With PBEsol, we obtain for Ag2 Co1 Cu1 (P2/m, #10) (-0.8% biaxial strain in the (010) plane) a volume of 13.8 Å³ per atom. Calculations on Al2 C1 Mo2 N3 (P3m1, #156) with PBE yield a volume of 9.8 Å³ per atom. With PBEsol, we obtain for C2 Mo1 Ta1 (R-3m, #166) a volume of 10.6 Å³ per atom. Calculations on Al1 B3 N2 P2 (P3m1, #156) with GFN1-xTB (tight binding) yield a volume of 10.1 Å³ per atom.